Computed values

| Crystal | Space group | System | Method | Remark | Result |
|---|---|---|---|---|---|
| gas-phase dissociative electron attachment e⁻ + GeMe(CF3) → GeMe + CF3⁻ | - | - | PBE0-D3(BJ)//ωB97X-D3(BJ) | not checked against measurements | thermochemical threshold at 0 K 1.15 eV |
| beta-N4Si3 | - | platinum interstitial, net spin 1 μB at charge -1 and 0 μB at charge -2 | DD-r2SCAN | one charge is never the lowest (negative U); such values missed their lab check | vertical emission energy for radiative capture of an electron by the defect in charge state -1 1.30 eV; vertical excitation energy from the defect level to the CBM, initial charge state -2 3.17 eV; vertical emission energy for radiative hole capture at charge state -2 3.78 eV; vertical photoionisation energy for hole release from charge state -1 5.65 eV |
| Re-doped Σ11 (113)[1-10] symmetric tilt grain boundary in bcc Mo | - | one solute atom per 0.99 nm² | r²SCAN | only its sign was checked against measurements | Rice-Wang embrittlement energy per solute atom, signed negative for embrittlers and positive for cohesion enhancers, solute not redistributed after cleavage 0.65 eV; change in ideal work of separation per area, solute remaining where cleavage leaves it 0.11 J m⁻² |
| bare W(100) | - | one impact of a neutral 25 eV He atom, incident along the normal, on a line that passes 1.19 Å from W at the top and 1.11 Å from W 1.5 Å below the top, slab at 0 K, depths below the host's highest atom, negative above it | r2SCAN molecular dynamics | one trajectory, not a mean | projectile dNN (t = 12.4 fs) 1.22 Å; projectile dNN (t = 13.8 fs) 1.05 Å; projectile dNN (t = 20.1 fs) 1.36 Å; projectile dNN (t = 26.4 fs) 1.88 Å; projectile dNN (t = 30.4 fs) 2.42 Å; projectile dNN (t = 36.2 fs) 3.81 Å |
| diamond cubic Si | Fd-3m | Ru on Si's site, neutral, 1e20 defects/cm³, 300 K, relaxation-time approximation | PBEsol (partly with r2SCAN force constants) + T-matrix and Boltzmann transport | the same calculation in r2SCAN missed its lab check; from a small supercell, whose images affect the defect strongly | frequency up to which the spectral thermal conductivity integrates to 50% of κ_lat 1.5 THz; MFP below which phonons contribute 50% of the lattice thermal conductivity 1100 nm |
| gas-phase reaction SnEtCl3 → SnHCl3 + C2H4 | - | - | CCSD(T)//PBE0-D3(BJ) | not checked against measurements | single-step enthalpy barrier at 298 K 317.9 kJ mol⁻¹ |
| surface reaction C2H4_ads → CH2CH_ads + H_ads on single-crystal Ru(10-15) | - | - | harmonic transition-state theory on RPBE//rev-vdW-DF2 | - | log10 kf(200 °C) in s⁻¹ 8.5; log10 kf(300 °C) in s⁻¹ 9.3; log10 kf(400 °C) in s⁻¹ 9.9; lg(k_rev/s⁻¹) at 300 °C, site-normalised, unit coverages 10.5; log10 of the reactive sticking coefficient at 300 °C 0.0 |
| free-standing (010) slab of nonpolar orthorhombic (Pbcn) ZrO2 with 2 cation layers | - | indexed on a 5.0 × 5.6 × 5.2 Å cell, bare | HSE06 on r2SCAN+rVV10 geometries | not checked against measurements; the Pbcn crystal isn't quite a minimum; the film left that phase as it relaxed, and what it became depends on the search; the k-mesh can miss a band edge | ionisation energy I (mean of top and bottom faces) 8.30 eV; EA (average of both surfaces) 2.96 eV; computed band gap (counting any surface states) 5.35 eV |
| methylated a-SiO2 (SiOCH model) with 2.8 Si-CH3 and 1.4 OH per nm² | - | reaction O-H* + HfCp2Me2 → O-Hf(C5H5)Me2* + CpH (HfCp2Me2 = bis(cyclopentadienyl)dimethylhafnium), 1.45 nm² cell | r2SCAN+rVV10 | not checked against measurements; one patch of a glass that a learned potential made; the slab may have a lower form | reaction energy from the separated reactants to the adsorbed products -0.81 eV; overall reaction energy, separated reactants to separated products -0.35 eV; by-product desorption energy 0.46 eV |
| cubic Al2CNb3 | P4_132 | r2SCAN structure | r²SCAN | - | ρ₀λ product (constant mean free path approximation) 35.0 ×10⁻¹⁶ Ω m² |
| product complex of the gas-phase reaction Hf(N(CH3)2)3Cp + Si(NH2)4 → Hf(NHSi(NH2)3)(N(CH3)2)2Cp + HN(CH3)2 | - | singlet; second reactant: a molecular model of an amino group; surface modeled: silicon nitride | PBE0-D3(BJ)//ωB97X-D3(BJ) | not checked against measurements | relative enthalpy ΔH at 298 K (isolated reactants taken as zero) -54.6 kJ mol⁻¹ |
| In-Ga-Zn oxide (amorphous, 1:1:2 metal atomic ratio) | - | O atom (of a hydroxyl; neighbours Zn at 1.95 Å (which has 4 O), Ga at 2.04 Å (5 O), In at 2.62 Å (4 O); H at 0.981 Å; 0.98 Å from the defect) at interstitial H (charge -1; as a hydroxyl; nearest metals Zn at 2.4 Å, Ga at 2.6 Å, Ga at 2.7 Å, Zn at 3.0 Å and Ga at 3.0 Å) | r²SCAN | such values missed their lab check; a learned potential made the glass; metals trap two of the electrons, and in HSE06 such forms are almost never as stable as charge +1 | C_Q (e²qQ/h) of ¹⁷O -5.94 MHz; asymmetry parameter of the nuclear quadrupole interaction 0.74 |
| Sc(OH)2(H2O)–OSc(OH)2(H2O) + H2O (aqueous Sc–O cleavage, Sc2O3 cluster model) | - | 3 further explicit waters, in pure water, hydrolysis | LC-ωPBE-D3(BJ)/SMD//B3LYP-D4 | this method missed its lab check; the metal has fewer neighbors than in many solids, so may react far more easily than its film; the metal may hold too few waters; ωB97M-V's barriers on metals are below measured ones; forms with a further bridge, which can be much lower, were left out | Gibbs energy of activation at 25 °C taken as the largest increase from the reactants or any preceding minimum 41.0 kJ mol⁻¹; log10 of the Eyring rate constant per bond (s⁻¹) in pure water at 25 °C 5.6 |
| Si(nPr)Cl3 adsorbed on hydroxylated monoclinic HfO2(-111), with 2.3 terminal OH and 2.3 bridging OH per nm² | - | coverage 0.76 per nm², reacted: split into SiC3H7Cl2 (on Hf and O) and Cl (on Hf), 1 Si-Cl bond opened | rev-vdW-DF2//r2SCAN+rVV10 | not checked against measurements; other products may be lower | E_ads for reactive adsorption from the gas phase (negative if exothermic) -2.12 eV |
| BSG oxide with a 4:15 B-to-Si atomic ratio (simulation cell Si30B8O72) | - | reaction Si-O + HF → Si-F + H-O of one molecule with one Si-O bond, at one 1.63 Å bond picked for a low product, with the attacked Si bonded to 4 O, and the leaving O to 1 B and 1 Si at an angle of 137° to the bond | PBE0-D3(BJ) on r2SCAN+rVV10 geometries | not checked against measurements; the glass is a bond-switching model | encounter complex energy relative to the infinitely separated molecule and glass -0.15 eV |
| In-Ga-Zn oxide (amorphous, 3:1:1 metal atomic ratio) | - | O atom (bonded to 4 In; 2.96 Å from the defect) at an O vacancy holding one H (charge -1; as H on metal; the missing O was bonded to 3 In and 1 Ga; nearest metals Ga at 1.7 Å, In at 2.4 Å, In at 2.6 Å, In at 2.9 Å and In at 3.4 Å) | LAK on r2SCAN geometries | such values missed their lab check; a learned potential made the glass; it may ionize in a larger cell; metals trap two of the electrons, and in HSE06 such forms are almost never as stable as charge +1; includes a lasting rearrangement of the glass | C_Q (e²qQ/h) of ¹⁷O 1.30 MHz |
| hybrid organosilica glass (SiCOH) with CH2 substituted for one in four bridging oxygens (simulation cell Si32C16O48H32) | - | one CO molecule, at one cell's lowest site, centred 3.26 Å from the nearest atom of the undisturbed glass, closest contact O to H 3.07 Å | rev-vdW-DF2 on r2SCAN+rVV10 geometries | not checked against measurements; the glass is a bond-switching model | solution energy (relative to the free gas, negative if bound) -0.29 eV |
| In-Ga-Zn oxide (amorphous, 1:3:6 metal atomic ratio) | - | O vacancy holding one H (charge 0; as H on metal; the missing O was bonded to 1 In, 1 Ga and 2 Zn; nearest metals Zn at 1.7 Å, Zn at 1.9 Å, Ga at 2.2 Å, In at 2.3 Å and Zn at 2.8 Å) | HSE06 on r2SCAN geometries | not checked against measurements; a learned potential made the glass; it may ionize in a larger cell; this form is never the stable one in HSE06 | square root of the second central moment of the full EPR spectrum due to In, Ga and H hyperfine interactions 22.1 mT; second-moment width √M2 of the full In, Ga and H ESR hyperfine envelope omitting the nucleus with the largest share of M2 10.8 mT; PR_spin (fraction of cell, ≈150 atoms) 0.065 |
| gas-phase dissociative electron attachment e⁻ + SiF(NMe2)2 → SiF(NMe2) + NMe2⁻ | - | - | B2GP-PLYP-D3(BJ)//ωB97X-D3(BJ) | not checked against measurements | thermochemical threshold at 0 K 1.45 eV |
| hexagonal AlN | P6_3mc | Sn substituting for Al at the I2 intrinsic stacking fault on (0001), charge +1 | PBEsol on r2SCAN geometries | not checked against measurements | dopant segregation energy at the site closest to the fault plane, taken from the side of the polar fault with the lower dopant energy, negative values meaning segregation is favored 0.148 eV; minimum segregation energy over sites near the planar fault, for the side of the polar fault on which the defect has the lower energy, negative if bound to the fault 0.010 eV |
| reaction Ni(iPr-dad)2(g) + 3 AlH3(N(CH3)3)(g) → NiAl3(s) + 4 CH3CH(CH3)NCH2(g) + 3 N(CH3)3(g) + 5/2 H2(g) | - | iPr-dad: 1,4-diisopropyl-1,4-diazabutadiene | r2SCAN+rVV10//rev-vdW-DF2 | this method missed its lab check, putting depositions too far uphill | reaction energy from total electronic energies -0.56 eV; free energy of reaction, ΔGr, at 200 °C and a partial pressure of 1 bar for each gas -4.60 eV; free energy of reaction, ΔGr, at 300 °C and a partial pressure of 1 bar for each gas -5.44 eV; free energy of reaction, ΔGr, at 400 °C and a partial pressure of 1 bar for each gas -6.26 eV |
| gas-phase dissociative ionization e⁻ + AuMe(CO) → AuMe + CO⁺ + 2 e⁻ | - | - | r2SCAN-D4//ωB97X-D3(BJ) | not checked against measurements | thermochemical threshold at 0 K 15.53 eV |
| t-phase (P42/nmc) ZrO2 with Gd and Si dopants on 12.5% and 6.25% of the cation sites and compensating vacancies on 3.12% of the O sublattice | - | stress-free, one quasi-random Zr26Gd4Si2O62 cell | PBEsol | not checked against measurements; the tetragonal cell is distorted, and is tetragonal only on average | shortest axis of the pseudocubic unit cell 5.090 Å; intermediate pseudocubic lattice parameter 5.140 Å; largest of the three pseudocubic cell lengths 5.145 Å |
| In-Ga-Zn oxide (amorphous, 5:1:6 metal atomic ratio) | - | In atom (neighbours O at 2.12, 2.17, 2.18, 2.18, 2.24 and 2.24 Å; nearest metal Zn at 2.88 Å; 3.36 Å from the defect) at interstitial H (charge 0; as H on metal; nearest metals Zn at 1.7 Å, In at 2.5 Å, Zn at 3.1 Å, In at 3.1 Å and In at 3.3 Å) | r²SCAN | a learned potential made the glass; the structure isn't a minimum in HSE06; this method's Ga and In couplings were 30 to 70% too small in two measured radicals; the isotropic part lacks core polarization; this form is never the stable one in HSE06 | isotropic part of the ¹¹⁵In hyperfine tensor -45.6 MHz; principal ¹¹⁵In hyperfine coupling constant of least magnitude -44.0 MHz; second-strongest principal hyperfine coupling to the indium-115 nucleus -45.3 MHz; ¹¹⁵In hyperfine interaction along the principal axis of strongest coupling -47.5 MHz |